First-principles data

Mg1 Pd5 Pt2 (space group No. 55) was studied in r²SCAN, where its Vzz(Pt) equals -1.26 ×10²¹ V/m² and its (Vxx − Vyy)/Vzz at the Pt site equals 0.70.
Within r²SCAN, Hf2 Ir1 Rh1 (space group No. 59) is found to have a Vzz(Hf) of 5.56 ×10²¹ V/m², a (Vxx − Vyy)/Vzz at the Hf site of 0.21, a magnitude of the Hf quadrupole coupling constant of 453 MHz, a highest NQR transition frequency for Hf of 96.7 MHz, a Vzz(Rh) of 0.16 ×10²¹ V/m² and a (Vxx − Vyy)/Vzz at the Rh site of 0.13.
La3 Pd3 Pt1 (space group No. 44) was studied in r²SCAN, where its Vzz(Pt) equals 27.9 ×10²¹ V/m² and its (Vxx − Vyy)/Vzz at the Pt site equals 0.53.
Within r²SCAN, Au2 Pd5 (space group No. 15) is found to have a Vzz(Au) of -0.65 ×10²¹ V/m², a (Vxx − Vyy)/Vzz at the Au site of 0.97, a magnitude of the Au quadrupole coupling constant of 8.56 MHz and a highest NQR transition frequency for Au of 4.90 MHz.
Within r2SCAN+rVV10, Cu2 Ni1 Sr8 (space group No. 12) is found to have a Vzz(Ni) of -1.05 ×10²¹ V/m², a (Vxx − Vyy)/Vzz at the Ni site of 0.05, a magnitude of the Ni quadrupole coupling constant of 4.11 MHz, a highest NQR transition frequency for Ni of 2.06 MHz, a Vzz(Cu) of 2.29 ×10²¹ V/m² and a (Vxx − Vyy)/Vzz at the Cu site of 0.95.
Al4 Ir1 La1 (space group No. 63) was studied in r²SCAN, where its Vzz(Ir) equals 9.01 ×10²¹ V/m² and its (Vxx − Vyy)/Vzz at the Ir site equals 0.39.
Within r²SCAN, Ir1 Ta3 W2 (space group No. 123) is found to have a Vzz(Ir) of -25.4 ×10²¹ V/m², a (Vxx − Vyy)/Vzz at the Ir site of 0.00, a magnitude of the Ir quadrupole coupling constant of 502 MHz and a highest NQR transition frequency for Ir of 251 MHz.
Within r²SCAN, F6 Hg1 K2 Yb1 (space group No. 5) is found to have a Vzz(Hg) of -4.85 ×10²¹ V/m² and a (Vxx − Vyy)/Vzz at the Hg site of 0.54.